Computed values

| Formula | Space group | Theory | Result |
|---|---|---|---|
| FeGa2Rh3 | P4/mmm, No. 123 | r2SCAN | saturation magnetization 0.63 T; P(EF) -48 % |
| Ni6Pt2Ge | C2/m | r2SCAN | saturation magnetization 0.41 T; P(EF) -57 % |
| CuMnSn2Te5 | Cmc21 | r²SCAN+rVV10 | saturation magnetization 0.14 T; P(EF) 35 % |
| Cr2S3 | P-3, No. 147 | r2SCAN | saturation magnetization 0.20 T |
| MoTi5Zn2 | I4/mmm, No. 139 | r2SCAN | saturation magnetization 0.28 T; P(EF) -8 % |
| BiLa4Sb2 | I-42d, No. 122 | r²SCAN+rVV10 | saturation magnetization 0.074 T; P(EF) -15 % |
| PdPt5Rh4 | P4/mmm, No. 123 | r2SCAN | saturation magnetization 0.074 T; P(EF) -1 % |
| Cl6NaPuSc | P-31c, No. 163 | r²SCAN+rVV10 | saturation magnetization 0.30 T |
| LiNb2O4 | Pnnm, No. 58 | r2SCAN | saturation magnetization 0.032 T; P(EF) -45 % |
| LaHf2Co9 | R-3m | r2SCAN | saturation magnetization 0.81 T; P(EF) -45 % |
| CaCl6CrPb | Cc, No. 9 | r²SCAN+U+rVV10 | saturation magnetization 0.19 T |
| EuIrGeH | P4/nmm | r2SCAN | saturation magnetization 1.18 T; P(EF) 80 % |
| Ce2O4SiTe | Pbcm, No. 57 | r²SCAN+U | saturation magnetization 0.18 T |
| CaCr2F12 | P-1, No. 2 | r²SCAN+U+rVV10 | saturation magnetization 0.12 T |
| AsCuOPu | P4/nmm, No. 129 | r2SCAN | saturation magnetization 0.79 T; P(EF) 74 % |
| AmFr2I6Li | Fm-3m, No. 225 | r²SCAN+rVV10 | saturation magnetization 0.16 T |
| AgCl6NpTl | P-31c, No. 163 | r²SCAN+rVV10 | saturation magnetization 0.13 T |
| FeMnSi | Pnma, No. 62 | r2SCAN | saturation magnetization 1.60 T; P(EF) -42 % |
| CsNaNpCl6 | P-31c | r²SCAN+U | saturation magnetization 0.10 T |
| GeNpSe3Tl | P2_1/m, No. 11 | r²SCAN+rVV10 | saturation magnetization 0.27 T |
| Br6CsInNp | P312, No. 149 | r²SCAN+U | saturation magnetization 0.085 T |
| Cs2RhBr6 | Fm-3m | r²SCAN+rVV10 | saturation magnetization 0.040 T; P(EF) -98 % |
| C3H9Cl2CuNO2 | P2_1/c, No. 14 | r²SCAN+rVV10 | saturation magnetization 0.062 T |
| K3NpPu3Se8 | R-3m, No. 166 | r²SCAN+rVV10 | saturation magnetization 0.44 T |